DFT results

rhombohedral COSc2 in R-3m, (10-10) surface plane, thickness t = 4.6 Å by r2SCAN => work function 3.77 eV
PtSnS in P213, (001) surface, 12.2 Å film by PBEsol => work function 4.55 eV
monoclinic Ge2HfSi2Ti in C2, (100) surface plane, thickness t = 8.7 Å by PBE => work function 4.07 eV
tetragonal B4Y in P4/mbm, (100) surface plane, thickness t = 14.2 Å by r2SCAN => work function 3.71 eV; vs observed: B4Y (phase not stated): work function 3.45 eV (1890 K, effective work function, approximate, thermionic emission)
PSc, (001)-oriented film, ca. 11 Å thick by PBE => work function 4.33 eV
tetragonal CaGaN in P4/nmm, (100) surface plane, thickness t = 7.1 Å by PBEsol => work function 3.00 eV
BiSbTe3, tin-on-antimony substitution in a sheet, 1 in every 4 substituted by PBEsol => work function 4.96 eV
Al2Cu, (101) film, about 8 Å thick, with Rh for the outermost Cu by PBE => work function 4.63 eV
Pt2Mo-type Ni2V, (100) surface plane, thickness t = 7.5 Å by r2SCAN => work function 4.41 eV
Ge3Si2C in Cm, (010) surface, 5.4 Å film by PBE => work function 5.00 eV
monoclinic Al5InN6 in C2/m, (010) surface plane, thickness t = 4.4 Å by PBE => work function 4.47 eV
trigonal AuCu3Sn4 in P-3m1, (10-10) surface plane, thickness t = 7.4 Å by PBE => work function 4.19 eV
ZrSiTe in P4/nmm, (100) surface, 3.7 Å film by HSE06 => work function 4.76 eV
orthorhombic P2W in Cmc21, (010) surface plane, thickness t = 22.2 Å by PBE => work function 4.89 eV
D0c AlPt3, (101) surface plane, thickness t = 4.5 Å by PBEsol => work function 5.34 eV
hexagonal GeNi2 in P63/mmc, (11-20) surface plane, thickness t = 6.0 Å by PBE => work function 4.80 eV
tetragonal CoFe4 in I4/mmm, (001) surface plane, thickness t = 21.4 Å by r2SCAN+rVV10 => work function 3.80 eV
C49 Si2Ti, (001) surface plane, thickness t = 7.1 Å by PBEsol => work function 4.49 eV; vs observed: Si2Ti (Fddd): work function 3.95 eV
Ti3AgS3 in P63/mmc, (0001) surface, 4.5 Å film by LDA => work function 4.23 eV
D03 TaW3, (110) surface plane, thickness t = 9.0 Å by PBEsol => work function 4.80 eV
SbVC2 in R3m, sheet, 4 layers by LDA (remark: doubtful) => work function 6.00 eV
monoclinic MoSi6W2 in C2/m, (001) surface plane, thickness t = 4.5 Å by r2SCAN => work function 4.73 eV
ClY, sulfur-on-chlorine substitution in a sheet, 5.56% S-doped by r2SCAN (remark: doubtful) => work function 4.32 eV
Nb2STe3, isolated sheet by HSE06 (remark: doubtful: this k-mesh is coarse for a metal) => work function 5.33 eV
TiIrO4 in Cmmm, (010) surface, 12.9 Å film by revPBE => work function 5.83 eV
Ta3Ge4Si2 in C2, (001) surface, 20.0 Å film by PBEsol => work function 4.38 eV
HfS2, neutral missing hafnium atom in a sheet, 36-site supercell by PBEsol => work function 6.31 eV
3R-CaSi2 in R-3m, (10-11) surface, 19.4 Å film by PBEsol => work function 3.89 eV
orthorhombic B4Mo in Immm, (110) surface plane, thickness t = 5.1 Å by PBEsol => work function 5.03 eV
monoclinic GeSb2SnTe5 in Cm, (010) surface plane, thickness t = 9.3 Å by r2SCAN => work function 4.75 eV
monoclinic NbSbSe4 in P2/m, isolated sheet, 1 layer thick by PBE => work function 5.28 eV
tetragonal Al4CuRh in I422, (100) surface plane, thickness t = 12.0 Å by PBEsol => work function 4.28 eV